Relaxed structures from a DFT study of the reaction Co* + WCl6(g) → [1 W in Co's place, with 4 Cl adsorbed]* + CoCl2(g) at a top Co atom (originally bonded to 5 O) on bare CoO(100)

They can include metastable forms and reference structures, such as a clean host or a free molecule. Learned potentials proposed many of the starting structures, and made any amorphous part.

A slab (Cl4Co63O64W, net moment 3 μB), relaxed in r2SCAN+rVV10 with the first 32 atoms held:
132
Lattice="11.9444 0 0 2.9861 11.9028 0 0 0 25" pbc="T T F"
Co 1.493 1.45 6.023
Co 4.479 1.45 6.024
Co 7.465 1.45 6.023
Co 10.451 1.45 6.024
O 2.986 2.96 6
O 5.972 2.96 6
O 8.958 2.96 6
O 11.944 2.96 6
Co 1.493 4.425 6.023
Co 4.479 4.425 6.024
Co 7.465 4.425 6.024
Co 10.452 4.425 6.024
O 2.986 5.935 6
O 5.972 5.935 6
O 8.958 5.935 6
O 11.944 5.935 6
Co 4.479 7.401 6.023
Co 7.465 7.401 6.024
Co 10.451 7.401 6.024
Co 13.438 7.401 6.024
O 2.986 8.911 6
O 5.972 8.911 6
O 8.958 8.911 6
O 11.944 8.911 6
Co 4.479 10.377 6.023
Co 7.465 10.377 6.024
Co 10.451 10.377 6.023
Co 13.438 10.377 6.024
O 2.986 11.887 6
O 5.972 11.887 6
O 8.958 11.887 6
O 11.944 11.887 6
Co 0.016 0.016 8.091
Co 2.992 0.018 8.115
Co 5.973 0.015 8.114
Co 8.95 0.028 8.096
O 1.511 1.521 8.108
O 4.488 1.515 8.135
O 7.446 1.525 8.123
O 10.453 1.511 8.105
Co 2.997 2.998 8.101
Co 5.967 3.001 8.119
Co 8.948 2.994 8.099
Co 11.95 2.99 8.086
O 1.515 4.505 8.113
O 4.466 4.484 8.117
O 7.449 4.486 8.129
O 10.45 4.477 8.095
Co 3.001 5.992 8.09
Co 5.957 5.984 8.091
Co 8.952 5.977 8.084
Co 11.936 5.971 8.083
O 4.476 7.471 8.112
O 7.453 7.482 8.13
O 10.455 7.474 8.107
O 13.437 7.452 8.123
Co 5.964 8.948 8.131
Co 2.997 8.954 8.095
Co 8.952 8.952 8.103
Co 11.949 8.955 8.112
O 4.505 10.441 8.131
O 7.453 10.436 8.138
O 10.457 10.434 8.124
O 13.429 10.442 8.108
O 5.884 6.01 10.14
O 2.999 8.913 10.146
O 0.048 0.034 10.165
O 2.995 0.023 10.239
O 5.979 0.029 10.221
O 8.946 0.041 10.182
Co 1.522 1.507 10.202
Co 4.494 1.523 10.246
Co 7.456 1.535 10.24
Co 10.447 1.499 10.2
O 2.995 3.041 10.213
O 8.955 3.009 10.192
O 11.954 2.974 10.186
Co 1.477 4.481 10.186
Co 4.521 4.525 10.242
Co 7.418 4.536 10.226
Co 10.438 4.463 10.185
O 11.924 5.946 10.155
O 8.985 5.973 10.158
Co 7.431 7.427 10.242
Co 10.47 7.499 10.2
Co 13.429 7.501 10.211
O 8.97 8.95 10.194
Co 10.476 10.442 10.242
Co 13.474 10.429 10.18
O 5.954 3.024 10.331
Co 4.481 7.495 10.297
O 5.951 8.935 10.345
O 11.98 8.958 10.292
Co 4.467 10.399 10.282
Co 7.466 10.426 10.25
O 2.973 5.992 10.382
O 7.626 4.557 12.234
Co 9.079 6.017 12.193
O 13.296 7.084 12.246
O 7.625 7.461 12.248
O 13.487 10.622 12.158
Co 3.009 0.032 12.337
Co 5.995 0.066 12.326
Co 8.963 0.075 12.297
Co 11.96 0.134 12.263
O 1.491 1.529 12.339
O 7.488 1.528 12.345
O 10.451 1.576 12.291
Co 2.966 2.886 12.304
Co 8.944 3.019 12.325
Co 11.915 3.014 12.283
O 1.481 4.5 12.268
O 10.454 4.46 12.343
O 4.109 4.596 12.294
Co 11.735 5.932 12.293
O 10.474 7.518 12.306
Co 8.99 9.013 12.308
O 7.509 10.476 12.326
O 10.476 10.48 12.332
O 4.489 1.527 12.358
O 3.913 7.531 12.404
O 4.51 10.462 12.379
Co 6.029 3.005 12.489
W 2.908 6.008 12.499
Co 6.04 8.999 12.49
Co 11.94 9.009 12.475
Co 2.91 9.332 12.828
Co 6.757 5.993 13.328
Cl 5.955 7.856 14.548
Cl 13.236 9.024 14.489
Cl 6.021 4.106 14.571
Cl 2.784 5.824 14.757

A slab (Cl4Co63O64W, net moment 3 μB), relaxed in r2SCAN+rVV10 with the first 32 atoms held:
132
Lattice="11.9444 0 0 2.9861 11.9028 0 0 0 25" pbc="T T F"
Co 1.493 1.45 6.023
Co 4.479 1.45 6.024
Co 7.465 1.45 6.023
Co 10.451 1.45 6.024
O 2.986 2.96 6
O 5.972 2.96 6
O 8.958 2.96 6
O 11.944 2.96 6
Co 1.493 4.425 6.023
Co 4.479 4.425 6.024
Co 7.465 4.425 6.024
Co 10.452 4.425 6.024
O 2.986 5.935 6
O 5.972 5.935 6
O 8.958 5.935 6
O 11.944 5.935 6
Co 4.479 7.401 6.023
Co 7.465 7.401 6.024
Co 10.451 7.401 6.024
Co 13.438 7.401 6.024
O 2.986 8.911 6
O 5.972 8.911 6
O 8.958 8.911 6
O 11.944 8.911 6
Co 4.479 10.377 6.023
Co 7.465 10.377 6.024
Co 10.451 10.377 6.023
Co 13.438 10.377 6.024
O 2.986 11.887 6
O 5.972 11.887 6
O 8.958 11.887 6
O 11.944 11.887 6
Co 2.992 0.026 8.09
Co 5.963 0.024 8.109
Co 8.948 0.043 8.099
Co 11.947 0.033 8.108
O 1.485 1.522 8.133
O 4.499 1.517 8.134
O 7.449 1.534 8.138
O 10.455 1.531 8.133
Co 2.999 3.002 8.098
Co 5.959 3.002 8.134
Co 8.953 2.997 8.115
Co 11.959 2.997 8.125
O 1.499 4.512 8.118
O 4.48 4.495 8.12
O 7.46 4.464 8.143
O 10.466 4.467 8.125
Co 3.003 5.972 8.1
Co 5.969 5.963 8.094
Co 8.96 5.95 8.097
Co 11.947 5.969 8.093
O 4.466 7.469 8.106
O 7.463 7.46 8.107
O 10.454 7.454 8.1
O 13.454 7.454 8.111
Co 5.966 8.947 8.109
Co 8.961 8.947 8.084
Co 2.985 8.969 8.077
Co 11.941 8.959 8.083
O 4.485 10.444 8.11
O 7.459 10.423 8.117
O 10.45 10.45 8.106
O 13.424 10.458 8.098
O 3.02 3.083 10.143
O 5.937 5.967 10.149
O 2.949 8.995 10.149
O 5.96 0.03 10.207
O 8.943 0.041 10.204
O 11.935 0.044 10.21
Co 10.463 1.532 10.246
Co 1.568 1.554 10.248
O 8.944 2.999 10.244
Co 1.523 4.466 10.221
Co 10.493 4.463 10.234
O 9.002 5.912 10.186
O 11.969 5.993 10.183
Co 7.461 7.421 10.171
Co 4.501 7.496 10.206
Co 10.462 7.469 10.189
Co 13.432 7.506 10.162
O 8.979 8.927 10.164
O 11.936 8.974 10.184
Co 4.476 10.437 10.212
Co 7.462 10.399 10.22
Co 10.433 10.458 10.206
Co 13.412 10.488 10.191
O 5.977 11.888 10.158
Co 4.418 1.542 10.272
Co 7.434 1.526 10.257
O 11.987 3.017 10.323
Co 4.5 4.499 10.291
Co 7.416 4.498 10.277
O 5.945 8.918 10.269
O 5.921 3.023 10.391
O 3.019 6.025 10.364
O 7.614 7.406 12.149
Co 9.046 5.974 12.237
O 13.437 7.502 12.236
Co 8.939 0.091 12.321
Co 11.946 0.089 12.303
O 4.428 1.308 12.309
O 1.55 1.389 12.271
O 10.458 1.543 12.347
Co 8.996 3.02 12.321
O 10.511 4.507 12.35
O 1.604 4.89 12.258
Co 11.823 6.043 12.296
O 10.489 7.524 12.322
O 4.074 7.655 12.259
Co 8.977 8.961 12.284
Co 11.893 9.036 12.263
Co 2.874 9.203 12.264
O 7.47 10.335 12.287
O 4.468 10.439 12.299
O 10.43 10.463 12.315
O 13.363 10.523 12.336
Co 5.975 11.777 12.25
Co 8.949 11.9 12.313
O 7.469 1.494 12.355
O 7.508 4.462 12.393
O 4.514 5.088 12.389
Co 5.968 8.896 12.45
Co 6.04 2.934 12.508
Co 11.976 2.973 12.502
W 3.003 6.101 12.507
Co 6.346 6.025 12.813
Co 3.004 2.291 13.364
Cl 4.87 3.074 14.543
Cl 6.019 7.624 14.489
Cl 1.137 3.006 14.593
Cl 2.8 6.213 14.757

A slab (Cl4Co63O64W, net moment 3 μB), relaxed in r2SCAN+rVV10 with the first 32 atoms held:
132
Lattice="11.9444 0 0 2.9861 11.9028 0 0 0 25" pbc="T T F"
Co 1.493 1.45 6.023
Co 4.479 1.45 6.024
Co 7.465 1.45 6.023
Co 10.451 1.45 6.024
O 2.986 2.96 6
O 5.972 2.96 6
O 8.958 2.96 6
O 11.944 2.96 6
Co 1.493 4.425 6.023
Co 4.479 4.425 6.024
Co 7.465 4.425 6.024
Co 10.452 4.425 6.024
O 2.986 5.935 6
O 5.972 5.935 6
O 8.958 5.935 6
O 11.944 5.935 6
Co 4.479 7.401 6.023
Co 7.465 7.401 6.024
Co 10.451 7.401 6.024
Co 13.438 7.401 6.024
O 2.986 8.911 6
O 5.972 8.911 6
O 8.958 8.911 6
O 11.944 8.911 6
Co 4.479 10.377 6.023
Co 7.465 10.377 6.024
Co 10.451 10.377 6.023
Co 13.438 10.377 6.024
O 2.986 11.887 6
O 5.972 11.887 6
O 8.958 11.887 6
O 11.944 11.887 6
Co 2.985 0.028 8.108
Co 5.976 0.015 8.107
Co 8.962 0.028 8.105
Co 11.94 0.022 8.115
O 1.486 1.52 8.139
O 4.479 1.521 8.119
O 7.461 1.513 8.119
O 10.463 1.519 8.139
Co 2.985 2.996 8.109
Co 5.967 2.998 8.1
Co 8.956 2.996 8.108
Co 11.947 2.998 8.117
O 1.508 4.473 8.114
O 4.455 4.499 8.114
O 7.456 4.474 8.107
O 10.462 4.463 8.121
Co 2.968 5.977 8.1
Co 5.972 5.968 8.091
Co 8.963 5.966 8.079
Co 11.954 5.973 8.074
O 4.461 7.459 8.11
O 7.455 7.476 8.079
O 10.463 7.476 8.113
O 13.456 7.48 8.107
Co 11.949 8.946 8.124
Co 2.979 8.963 8.099
Co 5.967 8.966 8.101
Co 8.972 8.956 8.09
O 4.475 10.448 8.126
O 10.474 10.445 8.122
O 13.43 10.442 8.131
O 7.457 10.453 8.116
O 8.95 5.94 10.13
O 12.004 5.98 10.098
Co 7.46 7.487 10.121
O 5.963 0.039 10.21
O 8.96 0.016 10.214
O 11.943 0.016 10.233
O 2.986 0.059 10.227
Co 1.473 1.524 10.249
Co 4.475 1.513 10.227
Co 7.459 1.507 10.226
O 3.001 3.044 10.238
O 5.935 3.015 10.229
O 8.926 2.989 10.211
Co 1.442 4.515 10.248
Co 4.508 4.526 10.208
Co 7.439 4.502 10.227
Co 10.486 4.52 10.219
O 5.97 5.986 10.174
Co 10.483 7.413 10.227
Co 4.506 7.488 10.155
Co 13.4 7.461 10.239
O 2.977 8.935 10.213
O 5.957 8.985 10.238
O 8.978 8.974 10.153
Co 4.492 10.441 10.244
Co 7.465 10.429 10.236
Co 10.465 10.422 10.241
Co 13.42 10.433 10.245
Co 10.445 1.528 10.252
O 11.963 3.011 10.338
O 11.969 8.926 10.31
O 2.974 5.967 10.364
O 7.549 7.512 12.092
O 10.281 4.551 12.225
Co 8.843 6.025 12.202
O 4.372 7.36 12.179
O 10.331 7.467 12.237
Co 2.98 0.024 12.332
Co 5.978 0.06 12.328
Co 8.938 0.053 12.319
Co 11.911 0.06 12.328
O 7.449 1.531 12.329
O 10.405 1.517 12.347
Co 2.977 2.838 12.279
Co 6.018 3.019 12.31
Co 8.93 3.043 12.316
O 1.888 4.544 12.317
O 4.535 4.747 12.331
O 13.751 7.38 12.327
Co 8.968 9.002 12.295
Co 3.001 9.103 12.286
O 4.499 10.442 12.34
O 7.478 10.5 12.308
O 10.44 10.479 12.323
O 13.426 10.454 12.338
O 1.463 1.49 12.362
O 4.498 1.575 12.392
O 7.402 4.504 12.375
Co 11.85 2.995 12.494
W 3.017 5.996 12.55
Co 6.043 8.984 12.496
Co 11.884 8.966 12.505
Co 6.092 6.123 12.566
Co 11.125 6.002 13.363
Cl 6.091 7.721 14.483
Cl 11.878 4.099 14.569
Cl 11.874 7.88 14.605
Cl 3.07 6.023 14.797

A slab (Cl4Co63O64W, net moment 3 μB), relaxed in r2SCAN+rVV10 with the first 32 atoms held:
132
Lattice="11.9444 0 0 2.9861 11.9028 0 0 0 25" pbc="T T F"
Co 1.493 1.45 6.023
Co 4.479 1.45 6.024
Co 7.465 1.45 6.023
Co 10.451 1.45 6.024
O 2.986 2.96 6
O 5.972 2.96 6
O 8.958 2.96 6
O 11.944 2.96 6
Co 1.493 4.425 6.023
Co 4.479 4.425 6.024
Co 7.465 4.425 6.024
Co 10.452 4.425 6.024
O 2.986 5.935 6
O 5.972 5.935 6
O 8.958 5.935 6
O 11.944 5.935 6
Co 4.479 7.401 6.023
Co 7.465 7.401 6.024
Co 10.451 7.401 6.024
Co 13.438 7.401 6.024
O 2.986 8.911 6
O 5.972 8.911 6
O 8.958 8.911 6
O 11.944 8.911 6
Co 4.479 10.377 6.023
Co 7.465 10.377 6.024
Co 10.451 10.377 6.023
Co 13.438 10.377 6.024
O 2.986 11.887 6
O 5.972 11.887 6
O 8.958 11.887 6
O 11.944 11.887 6
Co 2.981 0.028 8.099
Co 5.973 0.006 8.104
Co 8.966 0.016 8.115
Co 11.927 0.025 8.101
O 1.479 1.526 8.123
O 4.479 1.516 8.108
O 7.468 1.498 8.117
O 10.45 1.53 8.123
Co 2.981 2.997 8.099
Co 5.973 2.986 8.089
Co 8.96 2.995 8.1
Co 11.943 3.004 8.116
O 1.507 4.487 8.114
O 4.462 4.504 8.111
O 7.465 4.473 8.097
O 10.459 4.487 8.13
Co 2.973 5.992 8.09
Co 5.981 5.97 8.081
Co 8.962 5.978 8.085
Co 11.96 5.985 8.09
O 4.481 7.453 8.121
O 7.461 7.473 8.108
O 10.464 7.481 8.131
O 13.443 7.473 8.111
Co 8.964 8.95 8.103
Co 11.957 8.947 8.133
Co 2.977 8.956 8.092
Co 5.965 8.955 8.112
O 4.486 10.449 8.112
O 7.453 10.434 8.125
O 10.467 10.429 8.136
O 13.42 10.443 8.13
O 12.037 6.015 10.137
O 2.976 8.923 10.139
O 5.959 0.006 10.203
O 2.979 0.063 10.195
O 11.902 0.061 10.185
Co 1.478 1.541 10.23
Co 4.472 1.5 10.202
Co 7.47 1.479 10.218
Co 10.441 1.54 10.236
O 2.987 3.049 10.204
O 5.964 2.973 10.197
O 8.94 2.991 10.204
Co 1.456 4.529 10.234
Co 4.501 4.483 10.184
Co 7.469 4.46 10.192
Co 10.497 4.539 10.221
O 5.996 5.946 10.153
O 8.929 5.96 10.161
Co 10.488 7.422 10.245
Co 4.487 7.507 10.207
Co 7.445 7.492 10.202
O 8.946 8.939 10.192
Co 4.434 10.44 10.19
Co 7.432 10.433 10.238
Co 10.457 10.412 10.245
O 11.956 11.901 10.232
O 11.953 3.035 10.309
Co 13.443 7.501 10.299
O 5.932 8.962 10.291
Co 13.46 10.407 10.288
O 3.003 6.003 10.377
O 11.976 8.931 10.353
O 10.302 4.56 12.23
Co 8.834 6.003 12.196
O 4.634 7.089 12.239
O 10.286 7.454 12.249
O 4.421 10.632 12.169
Co 5.964 0.031 12.314
Co 2.976 0.053 12.312
Co 8.957 0.059 12.326
Co 11.923 0.171 12.285
O 7.462 1.5 12.32
O 1.495 1.601 12.334
Co 3.045 2.906 12.291
Co 6.02 2.945 12.297
Co 8.979 3.013 12.319
O 4.491 4.506 12.258
O 1.861 4.62 12.282
Co 6.175 5.898 12.292
O 7.438 7.496 12.305
Co 8.922 8.998 12.303
O 7.43 10.463 12.322
O 10.409 10.467 12.318
O 4.501 1.512 12.353
O 10.429 1.555 12.353
O 7.459 4.424 12.361
O 2.074 7.552 12.411
O 13.413 10.484 12.394
Co 11.903 3.059 12.482
W 3.069 6.023 12.494
Co 5.965 8.986 12.471
Co 11.881 9.015 12.49
Co 3.056 9.36 12.862
Co 11.159 6.008 13.332
Cl 11.965 7.879 14.545
Cl 4.684 9.02 14.498
Cl 11.897 4.141 14.582
Cl 3.197 5.826 14.751
